orthorhombic Al2Sc2InN5 (Imm2, orthorhombic) by PBEsol -> E_f -1.20 eV per atom